| compound | symmetry | case | functional | remark | γ_surf [J/m^2] |
|---|---|---|---|---|---|
| Zn3V2O8 | Cmce | (010) surface | r2SCAN+rVV10 | - | 1.0 |
| CoAl6 | Cmcm | (101) surface plane, non-spin-polarized | DFT (r2SCAN) | - | 1.0 |
| YHfZr2N4 | R3m | (01-15) surface plane | DFT (r2SCAN) | - | 1.9 |
| Ru2Si | Pnma | (013) surface plane | r2SCAN+rVV10 | - | 2.6 |
| CdIn2S4 | Fd-3m | (310) surface plane | DFT (r2SCAN) | - | 0.5 |
| K2PbO3 | Cmc21 | (111) surface plane | DFT (r2SCAN) | - | 0.6 |
| SrRhBi2 | Immm | (105) surface plane | r2SCAN+rVV10 | perhaps lowered by a distortion | 0.7 |
| SrAu2Sb2 | P21/m | (110) surface | r2SCAN+rVV10 | - | 0.7 |
| Ba4SrBi3O12 | Im-3m | (210) surface | DFT (r2SCAN) | perhaps lowered by a distortion | 0.8 |
| rhombohedral alite (Ca3SiO5) | - | (10-14) surface plane | DFT (r2SCAN) | perhaps lowered by a distortion | 1.6 |
| inverse spinel Mg2SnO4 | Imma | (110) surface plane | r2SCAN+rVV10 | may be polar | 2.1 |
| PrPd4Sb2 | P42/mnm | (201) surface plane | DFT (r2SCAN) | - | 1.1 |
| hexagonal MgB2 | - | (0001) surface plane | DFT (r2SCAN) | - | 2.1 |
| TiO | P-62m | (11-22) surface plane | DFT (r2SCAN) | - | 1.8 |
| RaZn2O3 | Immm | (110) surface plane | DFT (r2SCAN) | - | 0.8 |
| Ba3Au4Sn4 | Immm | (105) surface plane | DFT (r2SCAN) | - | 0.6 |
| Cs3LuI6 | C2 | (11-2) surface plane | r2SCAN+rVV10 | perhaps lowered by a distortion | 0.1 |
| Ba2SiSe4 | P21/m | (001) surface plane | DFT (r2SCAN) | - | 0.4 |
| NbOsB | Pbam | (101) surface plane | DFT (r2SCAN) | - | 3.5 |
| K5Hg2Te5 | C2/m | (111) surface plane | r2SCAN+rVV10 | perhaps lowered by a distortion | 0.2 |
| CdCr2Te4 | Fd-3m | (110) surface plane | DFT (r2SCAN) | may be polar | 0.5 |
| Sr2Zn3As2O2 | I4/mmm | (101) surface plane | DFT (r2SCAN) | - | 0.9 |
| Ti3Mo3B4 | Amm2 | (102) surface plane | DFT (r2SCAN) | - | 3.3 |
| perovskite SrIrO3 | - | (120) surface plane | DFT (r2SCAN) | - | 1.3 |
| RbAuS3 | C2/c | (110) surface plane | r2SCAN+rVV10 | - | 0.3 |
| RbCuO2 | Cmcm | (100) surface plane | r2SCAN+U | - | 0.3 |
| Cu3Ru4O12 | Im-3 | (411) surface plane | DFT (r2SCAN) | - | 1.6 |
| SrLaMgTaO6 | Pc | (10-1) surface plane | DFT (r2SCAN) | - | 1.4 |
| CaCu6Ge2 | P4/mmm | (112) surface plane | DFT (r2SCAN) | - | 1.2 |
| dhcp Pr | - | (10-13) surface plane | DFT (r2SCAN) | - | 0.9 |
| Sr5Bi2O2 | P4/mmm | (100) surface plane | DFT (r2SCAN) | may be polar | 0.8 |
| Ba3BiO | Pm-3m | (110) surface plane | DFT (r2SCAN) | - | 0.4 |